Simulation summary

SnGe<sub>2</sub> (001) surface (No. 74), H-capped slab of thickness 12.0 Å by optB88-vdW (remark: doubtful: it includes the strain energy of another functional's geometry) -> surface energy relative to the bulk and H2 molecules 0.750 J/m²
SnGe<sub>5</sub> (110) surface (No. 36), H-capped slab of thickness 12.3 Å by vdW-DF-C09 (remark: doubtful: it includes the strain energy of another functional's geometry) -> surface energy relative to the bulk and H2 molecules 0.429 J/m²
SiSn (Pnnm), (100) surface, 12.0 Å film, hydrogen-capped by r²SCAN -> surface energy relative to the bulk and H2 molecules 0.541 J/m²
SnGe (P63/mmc), (0001) surface, 14.1 Å film, hydrogen-capped by HSE (remark: doubtful: it includes the strain energy of another functional's geometry) -> surface energy relative to the bulk and H2 molecules 0.390 J/m²